a-GaZnO (Ga:Zn = 1:2), O atom (bonded to 1 Ga and 2 Zn; 2.69 Å from the defect) at an O vacancy holding one H (charge -1; as H on metal; the missing O was bonded to 1 Ga and 3 Zn; nearest metals Ga at 1.7 Å, Zn at 1.9 Å, Zn at 2.1 Å, Zn at 2.3 Å and Ga at 3.5 Å)
functional: LAK on r²SCAN geometries
remark: such values missed their lab check; a learned potential made the glass; metals trap two of the electrons, and in HSE06 such forms are almost never as stable as charge +1; the sign means little, as η is near 1
¹⁷O C_Q: 4.11 MHz

a-GaZnO (Ga:Zn = 1:5), O atom (of a hydroxyl; neighbours Ga at 1.90 Å (which has 4 O), Zn at 2.08 Å (4 O), Zn at 2.26 Å (5 O); H at 1.012 Å; 1.01 Å from the defect) at interstitial H (charge +1; as a hydroxyl; nearest metals Ga at 2.4 Å, Zn at 2.4 Å, Zn at 2.5 Å, Ga at 2.6 Å and Zn at 2.7 Å)
functional: r2SCAN
remark: such values missed their lab check; a learned potential made the glass; the sign means little, as η is near 1
¹⁷O C_Q: 4.24 MHz
quadrupolar asymmetry: 0.89

amorphous oxide with a metal composition of In:Ga:Zn = 1:1:4, O atom (bonded to 2 Ga and 1 Zn; 2.76 Å from the defect) at interstitial H (charge +1; as a hydroxyl; nearest metals Zn at 2.4 Å, Zn at 2.4 Å, Zn at 2.5 Å, Zn at 2.7 Å and In at 2.7 Å)
functional: r2SCAN
remark: such values missed their lab check; a learned potential made the glass
¹⁷O C_Q: 4.49 MHz
quadrupolar asymmetry: 0.73

amorphous oxide with a metal composition of In:Ga:Zn = 2:3:1, O atom (bonded to 2 In, 1 Ga and 1 Zn; to 2 In and 1 Ga without the defect; 3.91 Å from the defect) at interstitial H (charge -1; as a hydroxyl; nearest metals Zn at 2.4 Å, Ga at 2.6 Å, In at 2.7 Å, In at 2.8 Å and Ga at 3.0 Å)
functional: HSE06 on r²SCAN geometries
remark: such values missed their lab check; a learned potential made the glass; it may ionize in a larger cell; metals trap two of the electrons, and in HSE06 such forms are almost never as stable as charge +1
¹⁷O C_Q: -3.38 MHz